When a surface O atom (bonded to H and 2 Hf; donating an H bond to O; 0.4 Å below the adsorbate-free surface's top heavy atom) beside reacted hexafluorobutadiene (split into C4F5 (on O) and F (on Hf)) on aminated monoclinic HfO2(001), with 3.8 bridging NH2 and 3.8 bridging OH per nm² (coverage 0.95 per nm²) is calculated with r²SCAN on r²SCAN+rVV10 geometries (remark: the surface is metastable, as it has a lower form; other products may be lower), the Q_Bader of O (ground state) is -1.34 e and the Bader atomic charge q(O) in the core-hole final state, hole charge counted is -0.82 e.